Computed values

| Crystal | System | Method | Remark | Result |
|---|---|---|---|---|
| Zr–O bond cleavage in ZrF3-OZr(OH)3 (a cluster model of ZrO2) by HF in aqueous solution | 3 extra explicit H2O, [etchant] = 1 M, incoming ligand coordinates to the metal first | ωB97M-V/SMD//B3LYP-D4 | this method missed its lab check; includes the metal's uptake of water; the metal may hold too few waters; forms with a further bridge, which can be much lower, were left out | free energy of TS1 (Zr–F formation with H transfer) relative to the isolated reactants at 25 °C -73.1 kJ/mol; Gibbs free energy at 25 °C of intermediate Int1 (after the metal binds a new ligand other than water, before bond cleavage) referenced to the infinitely separated reactants -146.3 kJ/mol; Gibbs free energy of TS2 (2 H transfers) relative to the separated reactants at 25 °C -78.8 kJ/mol; Gibbs free energy of the second intermediate (bond intact, new non-water ligand on the metal) relative to the separated reactants at 25 °C -150.7 kJ/mol; free energy at 25 °C of the third activated complex (cleavage of the Zr-O bond) with the separated reactants taken as zero -93.7 kJ/mol |
| Ge–Ge bond scission by OH⁻ in water for the germanium model cluster GeH2(GeH3)–GeH3 | direct mechanism with no adduct intermediate, 2 additional explicit waters, etchant concentration 1 mol/L | r2SCAN-D4/SMD//B3LYP-D4 | this method missed its lab check; no saddle was found, so a constrained structure stands in for it | G_TS1 − ΣG(isolated reactants) at 25 °C (forming Ge–O and breaking Ge–Ge with H transfer) 83.7 kJ/mol |
| cleavage of the Si–O bond by aqueous HF2⁻ in the SiH2(GeH3)-OH cluster model of SiGe | explicit solvation by 3 further H2O, 1 mol dm⁻³ etchant, by an associative mechanism | ωB97M-V/C-PCM//B3LYP-D4 | this method missed its lab check; no saddle was found, so a constrained structure stands in for it | Gibbs free energy of the first transition state (Si-F bond formation) relative to the separated reactants at 25 °C 55.0 kJ/mol; free energy at 25 °C of the third activated complex (cleavage of the Si-O bond) with the separated reactants taken as zero 44.4 kJ/mol |
| In-O bond breaking in In(OH)2(H2O)-OGa(OH)2(H2O) by aqueous HCl, as a cluster model of an oxide of In, Ga, Zn or Sn (IGZO, ITO and the like) | with 3 extra waters treated explicitly, 1 mol L⁻¹ preassembled etchant, metal first coordinates the incoming group | r2SCAN-D4/SMD//B3LYP-D4 | this method missed its lab check; includes the metal's uptake of water; the metal may hold too few waters; forms with a further bridge, which can be much lower, were left out | Gibbs free energy of the first transition state (In-Cl bond formation) relative to the separated reactants at 25 °C -69.5 kJ/mol; Gibbs free energy change from the separated reactants to the product complex at 25 °C -94.8 kJ/mol |
| aqueous F⁻-assisted H2O2 oxidation of the Si-Si bond of SiH2F-SiH3, a cluster model for silicon | multi-step oxidation pathway, 3 extra explicit waters, 1 mol L⁻¹ pre-associated etchant | LC-ωPBE-D3(BJ)/SMD//B3LYP-D4 | this method missed its lab check; no saddle was found, so a constrained structure stands in for it | free energy of TS1 (Si–O formation with H transfer) relative to the isolated reactants at 25 °C 39.6 kJ/mol |
| reaction in which HO2⁻ in water oxidizes the silicon–silicon bond of the Si model cluster Si(SiH3)(OH)2-SiH3 | etchant 1 mol dm⁻³, 1 additional explicit solvent water, stepwise oxidation | r2SCAN-D4/SMD//B3LYP-D4 | this method missed its lab check; no saddle was found, so a constrained structure stands in for it; with so few waters the separated reactants lie too high, so the etchant seems too reactive | Gibbs free energy of the first transition state (Si-O bond formation) relative to the separated reactants at 25 °C 8.0 kJ/mol |
| oxidation in aqueous solution of the Si-Si bond in Si(OH)F-Si on an edge of a ten-silicon-atom cage capped with H, mimicking a (100) face, by CH3C(O)OOH together with HF | multi-step oxidation pathway, 3 extra explicit waters, 1 mol L⁻¹ pre-associated etchant | LC-ωPBE-D3(BJ)/SMD//B3LYP-D4 | this method missed its lab check; in ωB97M-V/SMD it lies below a neighboring minimum, so is no barrier from that side | free energy of TS1 (Si–O formation with H transfer) relative to the isolated reactants at 25 °C 42.9 kJ/mol; G(TS2) − G(separated reactants) for H transfer at 25 °C 40.9 kJ/mol |
| H3O⁺-assisted cleavage of the Si–N bond by H3PO4 in water for the Si(CH3)2(NH2)-NHSiH3 cluster model of SiCN | with 3 extra water molecules treated explicitly, 1 mol L⁻¹ preassembled etchant, via an associative pathway | ωB97M-V/C-PCM//B3LYP-D4 | this method missed its lab check; the vibrations don't confirm a saddle | Gibbs free energy of the first transition state (Si-O bond formation) relative to the separated reactants at 25 °C -10.7 kJ/mol |